{"compound": "the reaction CH3C(CH)CHC(CH2)CH2* → CH3C(C)CHC(CH2)CH2* + H* on Ru(10-15)", "method": "harmonic transition-state theory on r²SCAN+rVV10//rev-vdW-DF2", "remark": "the same calculation in rev-vdW-DF2 missed its lab check on barriers", "log₁₀ of the forward rate constant kf (s⁻¹) at 200 °C": 13.0, "log₁₀ of the forward rate constant kf (s⁻¹) at 300 °C": 13.1, "log₁₀ of the forward rate constant kf (s⁻¹) at 400 °C": 13.1, "common logarithm of the rate constant of the back reaction in s⁻¹ per site, at 300 °C and unit coverages": 4.5}
{"compound": "acac* + H2O* → Hacac* + OH* on Mo(321)", "system": "Hacac: acetylacetone (enol), acac: acetylacetonate", "method": "harmonic transition-state theory on optB88-vdW//rev-vdW-DF2", "remark": "the same calculation in rev-vdW-DF2 missed its lab check on barriers", "common logarithm of the rate constant of the forward reaction in s⁻¹ per site, at 200 °C and unit coverages": 8.7, "common logarithm of the rate constant of the forward reaction in s⁻¹ per site, at 300 °C and unit coverages": 9.3, "common logarithm of the rate constant of the forward reaction in s⁻¹ per site, at 400 °C and unit coverages": 9.7, "common logarithm of the rate constant of the back reaction in s⁻¹ per site, at 300 °C and unit coverages": 5.2}
{"compound": "N–O bond cleavage in adsorbed NO on Rh(211), leaving N* and O*", "method": "harmonic transition-state theory on RPBE//rev-vdW-DF2", "log₁₀ of the forward rate constant kf (s⁻¹) at 200 °C": 1.6, "log₁₀ of the forward rate constant kf (s⁻¹) at 300 °C": 3.4, "log₁₀ of the forward rate constant kf (s⁻¹) at 400 °C": 4.7, "common logarithm of the rate constant of the back reaction in s⁻¹ per site, at 300 °C and unit coverages": -2.8}
{"compound": "CH2C(CH2)OH* → CH2C(CH2)O* + H* on Ir(111)", "method": "harmonic transition-state theory on r²SCAN+rVV10//rev-vdW-DF2", "remark": "the same calculation in rev-vdW-DF2 missed its lab check on barriers", "log₁₀ of the forward rate constant kf (s⁻¹) at 200 °C": 9.7, "log₁₀ of the forward rate constant kf (s⁻¹) at 300 °C": 10.2, "log₁₀ of the forward rate constant kf (s⁻¹) at 400 °C": 10.5, "common logarithm of the rate constant of the back reaction in s⁻¹ per site, at 300 °C and unit coverages": 5.0}